When CH3NHCH2 adsorbed on Ru(0001) is calculated with rev-vdW-DF2 (remark: this method missed its lab check), the formation energy taking CH4(g), NH3(g) and H2(g) as reference states is 0.76 eV. When a single N2 molecule in an interstitial position in amorphous InGaZnO4 cooled from the melt at 270 K/ps (site next to a void, relaxing at q = 0 to an N2 molecule with no N–metal bonds, Fermi level at the CBM, referenced to gas-phase N2) is calculated with HSE06 (relaxed in HSE06) (remark: a learned potential made the glass; not checked against measurements; without dispersion; one site in one model), the charged-state formation energy (q = 0) is 1.11 eV. We ran rev-vdW-DF2 on C2* on Mo(111) (remark: this method missed its lab check) and found that its E_form using CH4 gas and H2 gas as references is 1.52 eV.